Simulation summary

Formula; System; Method; ²⁵Mg nuclear quadrupole coupling constant [MHz]; Voronoi spin population of the atom [electrons]
B1 magnesium oxide; Ni substituting for Mg, charge +1, spin 1/2, about D4h symmetry, nucleus: Mg with 6 O at 2.07 to 2.31 Å, 4.25 Å from the atom with the most spin, mean of 4 alike; PBEsol on HSE06 geometries; 6.51; 0.001